Calculated properties

Nb3Mo13 (space group No. 38), C_i^{×}, 32-site supercell, μ_Mo at the Mo-rich limit by r²SCAN => defect formation enthalpy ΔH_f 1.1 eV